Simulation summary

compound & space group & case & method & P–O distance (4th nearest O among the neighbors of P and of its original site) [Å] & stretching constant k(P–O) for the 4th nearest O among atoms neighboring P or its starting site [eV/Å²] & P–O distance (5th nearest O among the neighbors of P and of its original site) [Å] & stretching constant k(P–O) for the 5th nearest O among atoms neighboring P or its starting site [eV/Å²] & P–O distance (6th nearest O among the neighbors of P and of its original site) [Å] & stretching constant k(P–O) for the 6th nearest O among atoms neighboring P or its starting site [eV/Å²] \\
\hline
monoclinic HfO2 & P21/c & P on Hf's site, charge -1, P relaxed off the site & DFT (r2SCAN) & 2.72 & -0.3 & 2.76 & -0.2 & 2.77 & -0.4 \\